First-principles data

Task: estimate the r2SCAN on HSE06 geometries result for a pair made of an oxygen substitutional and a boron substitutional (O_C–B_C) in cubic diamond (carbon) (charge -2, spin 1/2, about C1 symmetry, nucleus: B with 1 O at 1.44 Å and 3 C at 1.57 to 1.61 Å, part of the defect, 2.77 Å from the atom with the most spin).
Answer: nuclear quadrupole coupling constant of ¹¹B 1.67 MHz and spin density integrated over the atom's Voronoi cell 0.000 electrons

Task: estimate the r2SCAN on HSE06 geometries result for a pair made of interstitial hydrogen and nitrogen on the boron site (H_i–N_B) in hexagonal boron nitride (at the measured lattice, charge 0, spin 1/2, about Cs symmetry, nucleus: B with 3 N at 1.42 to 1.46 Å, 2.92 Å from the atom with the most spin, mean of 2 alike).
Answer: nuclear quadrupole coupling constant of ¹¹B 3.78 MHz and spin density integrated over the atom's Voronoi cell 0.005 electrons